Formula & Case & Functional & Remark & net Ir gain per ALD cycle at a substrate temperature of 200 °C [atoms/nm²] \\
\hline
Ir(C2H4)2(acac)/SiH(CH3)3 thermal ALD process for Ir on Ir(111) & doses: 10 Pa for 2 s then 100 Pa for 10 s, with 5 s purges, acac: acetylacetonate & a mean-field microkinetic model on optB88-vdW//rev-vdW-DF2 (worse than guessing on published processes) & this model missed its lab check; the model has no sink for the precursor's carbon, so any that stays limits growth; no growth of Ir, with solid C favoured; that may be false, as this functional puts deposition too far uphill & 0.00 \\